Computed values

Formula, Space group, Case, Functional, Remark, Highest optical phonon frequency at Γ [cm^-1]
MgCuO2, R-3m, -, PET-OMat-S (machine-learned potential), without LO-TO splitting, 480
Sc3InAl2N6, P3m1, P = 8 GPa, PET-OMAD-S (machine-learned potential), without LO-TO splitting, 716